DFT results

Task: estimate the r²SCAN+rVV10 result for the reaction Ru(EtCp)2 → C14H17Ru* + H* (by C-H scission, with the H going to the surface's N; Ru(EtCp)2 = bis(ethylcyclopentadienyl)ruthenium) on clean (100) surface of TiN (in-plane cell area 1.16 nm²) (remark: crowded by its periodic images).
Answer: d_TS(H–N) of the bond formed in the reaction 1.26 angstrom, d_TS(C–H) of the bond cleaved in the reaction 1.49 angstrom and lower bound on the imaginary frequency of the transition state 1206 cm⁻¹

Task: estimate the r²SCAN+rVV10//rev-vdW-DF2 result for rhombohedral Nb3I8 [R-3m, no. 166] (remark: open d shells are described poorly without a U; on a k-mesh that can miss the band edges).
Answer: computed E_gap 0.49 eV

Task: estimate the rev-vdW-DF2 result for Rh(C2H5)(PF3)2 on Al/Rh-terminated RhAl(110) (remark: this method missed its lab check).
Answer: formation energy referenced to solid Rh and gas-phase CH4, HF, PH3 and H2 -3.67 eV

Q: What does optB88-vdW//rev-vdW-DF2 give for the surface reaction SiH2I* → SiH2* + I* on the Si-terminated IrSi(011) surface (axes b < a < c) (remark: the same calculation in rev-vdW-DF2 missed its lab check)?
A: The activation energy from the adsorbed reactant is 0.08 eV.